HCOOH on the 2×1 reconstructed Si(100) surface terminated by one H per dimer atom, coverage 0.85 × 10¹⁴ cm⁻², molecular state; RPBE-D3//r2SCAN+rVV10 (remark: not checked against measurements; at best metastable, as a reacted form is lower in r2SCAN+rVV10); E<sub>ad</sub> (negative values indicate attraction to the surface) -0.22 eV
Ga3≡N• dangling bond near the Si3N4/polar GaN interfaces, 0.8 Å into the GaN from interface 2, the N face, (000-1), of GaN against Si3N4, total charge 0, reaction: N• + H2 → N-H + H; HISS (remark: one path at one site in one model; the released atom ends up bonded, not free; the reactants have a lower arrangement; not checked against measurements); initial-state energy on the reaction path, measured from the bare neutral dangling bond and isolated H<sub>2</sub> 0.27 eV
amorphous InGaZnO4, O atom (neighbours Ga at 1.82 Å (which has 4 O), Zn at 2.04 Å (5 O), In at 2.10 Å (5 O)), defect-free, quenched sample 5, 1 eV broadening, energy scale calibrated to ZnO's measured peak; r2SCAN with half a core hole (remark: not checked against measurements; a learned potential made the glass); O K-edge XANES peak height (absolute cross section, peak 1 of 4) 0.79 Mb; σ<sub>abs</sub> at O K-edge peak 2 of 4 1.09 Mb; O K-edge NEXAFS cross section at the 3rd of 4 maxima 1.13 Mb; O K-edge absorption cross section at the 4th of 4 peaks 0.49 Mb
amorphous In-Ga oxide (In:Ga = 1:1), O atom (of a hydroxyl; neighbours In at 2.18 Å (which has 6 O), In at 2.22 Å (6 O), In at 2.38 Å (7 O); H at 0.980 Å; 0.98 Å from the defect) at interstitial H (charge +1; as a hydroxyl; nearest metals In at 2.6 Å, In at 2.7 Å, In at 2.7 Å, In at 3.0 Å and Ga at 3.0 Å), 1 eV broadening, energy scale calibrated to ZnO's measured peak; LAK with a full core hole on r2SCAN geometries (remark: not checked against measurements; a learned potential made the glass; includes a lasting rearrangement of the glass); O K-edge XANES peak height (absolute cross section, peak 1 of 2) 1.38 Mb; σ<sub>abs</sub> at O K-edge peak 2 of 2 1.00 Mb